Simulation summary

[DFT (r2SCAN)] CaAg2GeS4 [No. 23]: C44 = 9.5 GPa, C55 = 9.9 GPa, C66 = 11.8 GPa
[r2SCAN+U and HSE06] Li3CrF6 [Pna21]: C11 = 87.4 GPa, C12 = 42.3 GPa, C13 = 34.3 GPa, C22 = 115 GPa, C23 = 44.1 GPa, C33 = 133 GPa
[DFT (r2SCAN)] Ag2MgSiS4 [No. 82]: C11 = 79.7 GPa, C12 = 55.0 GPa, C13 = 55.4 GPa, C33 = 76.2 GPa, C44 = 19.3 GPa, C66 = 25.2 GPa
[DFT (r2SCAN)] SrAlON [No. 29]: C44 = 51.7 GPa, C55 = 62.2 GPa, C66 = 38.3 GPa